Calculated properties

## the gas-phase reaction Zn(OtBu)2 → Zn(OtBu) + OtBu
CCSD(T)//PBE0-D3(BJ) results
remark: not checked against measurements
reaction enthalpy for bond cleavage at 298 K: 380.7 kJ mol⁻¹

## gas-phase reaction InCl2(OAc) → InCl2 + OAc
ωB97M(2)//PBE0-D3(BJ) results
remark: not checked against measurements
reaction enthalpy for bond cleavage at 298 K: 403.5 kJ mol⁻¹

## gas-phase reaction NiCl2(NCMe) → NiCl2 + MeCN, NCMe: acetonitrile
ωB97M(2)//PBE0-D3(BJ) results
remark: this method missed its lab check
reaction enthalpy for bond cleavage at 298 K: 89.4 kJ mol⁻¹

## gas-phase reaction InH2Cl → InH2 + Cl
ωB97M-V//PBE0-D3(BJ) results
remark: not checked against measurements
reaction enthalpy for bond cleavage at 298 K: 414.4 kJ mol⁻¹
Gibbs free energy change of the reaction at 298 K and 1 bar: 378 kJ mol⁻¹
Gibbs free energy change of the reaction at 500 K and 1 bar: 353 kJ mol⁻¹
Gibbs free energy change of the reaction at 700 K and 1 bar: 328 kJ mol⁻¹

## gas-phase reaction SiF3I → SiF2I + F
ωB97M(2)//PBE0-D3(BJ) results
reaction enthalpy for bond cleavage at 298 K: 651.5 kJ mol⁻¹

## gas-phase reaction InCl2(StBu) → InCl2 + StBu
ωB97M-V//PBE0-D3(BJ) results
remark: not checked against measurements
reaction enthalpy for bond cleavage at 298 K: 284.2 kJ mol⁻¹
Gibbs free energy change of the reaction at 298 K and 1 bar: 230 kJ mol⁻¹
Gibbs free energy change of the reaction at 500 K and 1 bar: 190 kJ mol⁻¹
Gibbs free energy change of the reaction at 700 K and 1 bar: 150 kJ mol⁻¹

## gas-phase reaction Hf(OMe)3(OSiMe3) → Hf(OMe)3 + OSiMe3
CCSD(T)//PBE0-D3(BJ) results
remark: not checked against measurements
reaction enthalpy for bond cleavage at 298 K: 580.3 kJ mol⁻¹

## gas-phase reaction ZnMe(SiCl3) → ZnMe + SiCl3
ωB97M(2)//PBE0-D3(BJ) results
reaction enthalpy for bond cleavage at 298 K: 304.7 kJ mol⁻¹